Calculated properties

PBEsol predicts that Si: silicon with 1 B, 1 P and 1 H added, and 1 Si removed, in charge state +1, structure 191a16 has a ΔE vs. initial structure of -1.13 eV.